DFT results

adsorbate-free monoclinic HfO2(-111) surface, ordered monolayer of the thiol C8H18S (R-SH → RS* + H*, R = octyl, H* on a surface anion), surface density 4.58 molecules per nm², 2 in each cell
functional: r2SCAN+rVV10 on rev-vdW-DF2 geometries
remark: not checked against measurements; protons moved, so the layer isn't quite the equation's product
SAM formation energy per molecule vs the unfunctionalized surface and gas-phase precursor (negative if exothermic): -1.90 eV

gaseous zirconium tetraiodide (ZrI4), Zr atom (bonded to 4 I), isolated molecule
functional: r2SCAN+rVV10
Zr–I bond length: 2.69 Å

first intermediate in the H3PO4-assisted hydrolysis of the Si-N bond of the silicon nitride cluster model SiF3-N(SiH3)2 in aqueous solution, 3 further explicit waters, etchant at 1 mol/L, associative path; at this point: adduct
functional: B3LYP-D4/C-PCM
Si–N(leaving group) distance: 1.733 Å
new-bond length d(Si–O): 1.737 Å
bond angle between the newly attached and departing groups: 123 °

SiCl2N(CH3)2 adsorbate on the Ni/Si-terminated NiSi(111) facet
functional: r2SCAN+rVV10//rev-vdW-DF2
remark: the same calculation in rev-vdW-DF2 missed its lab check
ΔEf (references: CH4(g), NH3(g), SiH4(g), HCl(g), H2(g)): -2.05 eV

c-[C(CH2CH3)(O)CHCHCHCH]* + O* → c-[C(CH2CH3)(O)CHCCHCH]* + OH* on Ir(211)
functional: optB88-vdW//rev-vdW-DF2
remark: not checked against measurements
ΔE_rxn (species adsorbed separately): 0.75 eV

short-circuited RuAl(110)/ZrO2(001)/RuAl(110) capacitor with a ferroelectric Pca2_1 film, single-domain film of 8 cation layers, sharp interfaces, RuAl (CsCl structure) strained to the film lattice, P relative to cubic fluorite
functional: r2SCAN+rVV10
remark: this method missed its lab check; includes any change in the interface's bonding
electron barrier change ΔΦn upon polarization switching (away from the electrode minus toward it): -0.18 eV
change in electron barrier height on polarisation reversal (away from the electrode minus towards it, rescaled to a thick film): -0.16 eV
effective interfacial screening length: -0.013 Å

amorphous Al2O3 with 7.2 F per nm², Cl atom (in BCl2; bonded to B; Cl-B 1.84 Å) of reacted BCl3 (split into BCl2 (on O) and Cl (on Al)), coverage 0.90 per nm²
functional: HSE06 ΔSCF on r2SCAN+rVV10 geometries
remark: its lab check passed, but had no case like this; one small patch, and a learned potential made the glass; the surface is metastable, as it has a lower form; other products may be lower
Cl 2p3/2 XPS binding energy referred to the vacuum level of the surface before adsorption and calibrated to a single measured peak: 206.04 eV

amorphous multicomponent oxide with In, Ga and Zn cations in a mole ratio of 2:1:3, In atom (with a share of the trapped electrons; neighbours O at 2.08, 2.17, 2.21 and 2.29 Å; nearest metal In at 2.82 Å; 2.67 Å from the defect) at interstitial H (charge -1; as a hydroxyl; nearest metals Zn at 2.4 Å, Ga at 2.5 Å, In at 2.7 Å, In at 2.7 Å and In at 2.7 Å)
functional: r2SCAN ΔSCF
remark: not checked against measurements; a learned potential made the glass; metals trap two of the electrons, and in HSE06 such forms are almost never as stable as charge +1; includes a lasting rearrangement of the glass; without the cell's charged background, about 0.2 eV higher per unit of positive charge
In 3d binding energy relative to the average for indium in the defect-free film: -0.09 eV